DFT results

At the r2SCAN+rVV10 level, monoclinic Ba₂CN₂Cl₂ in No. 12 shows a mh at 2° to [100] of 6.2 m_e, a b-axis hole effective mass of 7.6 m_e and a hole effective mass mh* at 2° from the (001) normal of 40 m_e. According to r2SCAN+rVV10, Rb2CaUSe4 in P2/m has a b-axis hole effective mass of 0.59 m_e, a hole mass 14° off the bc-plane normal of 16 m_e and an effective mass of holes at 14° to the c-axis of 40 m_e. According to r2SCAN+rVV10, monoclinic C₆H₁₁Cl₁₃N₂Zn₆ in No. 5 has a mh at 5° to [100] of 24 m_e. At the DFT-r2SCAN level, triclinic P₂TeO₇ in No. 2 shows a hole effective mass along a direction 8° from [1−11] of 1.6 m_e, a hole mass 22° off the bc-plane normal of 6.8 m_e and a hole effective mass along a direction 19° from [011] of 16 m_e. At the r2SCAN+rVV10 level, HfTiS4 in C2/m shows a hole effective mass along a* of 0.29 m_e, a hole effective mass along c of 1.7 m_e and a b-axis hole effective mass of 1.8 m_e. According to r2SCAN+U, V3O3(PO4) in R3m has a hole effective mass in the ab plane of 4.9 m_e and a hole effective mass along c of 3.8 m_e. At the r2SCAN+rVV10 level, monoclinic C₁₆H₁₉BrN₂O₂ in No. 4 shows a hole eff. mass (a direction) of 7.8 m_e and a b-axis hole effective mass of 8.4 m_e. According to DFT-r2SCAN, monoclinic Cu₂Na₂PoO₆ in No. 12 has a b-axis hole effective mass of 9.5 m_e, a mh at 4° to [100] of 10 m_e and a hole effective mass mh* at 4° from the (001) normal of 35 m_e.